Computed values

MgCuSnS4 in Imma, Sb_Mg center, site fraction 1/4
functional: r2SCAN meta-GGA
ΔE_sub: 0.96 eV

η-AuSn4 in Ccce, (010) surface, film 11.7 angstroms in thickness
functional: CHGNet 0.3.0 (machine-learned potential)
surface energy σ: 0.17 J/m²

Mg2CdZnSe4 in I-42m
functional: r2SCAN meta-GGA
conduction-band effective mass: 0.17 mₑ

MnAgZn in P4/nmm
functional: DFT (PBEsol)
unit cell dimension a: 2.779 Å
c lattice constant: 10.44 Å
D_calc: 9.398 g/cm^3
average distance from each atom to its closest neighbor: 2.532 Å
shortest interatomic distance: 2.277 Å

Rb2NiSb2, (100)-oriented slab, about 7 Å thick, orientation given in the ordered crystal's axes, with bismuth in place of the outermost antimony
functional: DFT (PBEsol)
average distance from each atom to its closest neighbor: 2.888 Å
vertical distance between the top and bottom atoms: 6.002 Å
nearest-neighbour separation between a substitutional atom and the host film: 2.620 Å

Pd8AuIn2 in Immm
functional: r²SCAN+SOC
density of states N(E) averaged over approximately EF ± 0.4 eV: 0.553 states/eV per atom

LaBi3 in I4/mmm
functional: SevenNet-l3i5 (machine-learned potential)
E_form: -0.55 eV per atom

ScIn3GaN5 in R3m, (11-20) surface, film 3.4 angstroms in thickness
functional: r²SCAN+rVV10
surface energy σ: 1.45 J/m²

YTaN2O in Pmc2_1, (010) surface, film 18.4 angstroms in thickness
functional: DFT (PBEsol)
ionization potential (IP): 5.20 eV

PbCd2ZnSe4 in Cm, (010) surface, film 4.2 angstroms in thickness
functional: PET-MAD-S 1.6 (machine-learned potential)
surface energy σ: 0.22 J/m²

BiSO3F in P21/m
functional: HSE06 hybrid DFT
computed band gap: 4.38 eV

BaLa2O2 in I4/mmm, (101) surface, film 4.1 angstroms in thickness
functional: WC
surface energy σ: 0.73 J/m²

LaFAt2 in R3m
functional: HSE06+D3
computed smallest valence-to-conduction band gap at the same k-point: 3.105 eV

stannite-type CuZn2InS4
functional: r2SCAN meta-GGA
cell volume per atom: 20.3 Å3/atom

Fe5Ga2Al in I4/mmm
functional: PET-OMat-S (machine-learned potential)
E_form: -0.12 eV per atom

WMoGe4 in P4/mmm, (110) surface, film 9.3 angstroms in thickness
functional: r2SCAN meta-GGA
average distance from each atom to its closest neighbor: 2.579 Å
film thickness (nucleus to nucleus): 7.256 Å
shortest interatomic distance: 2.553 Å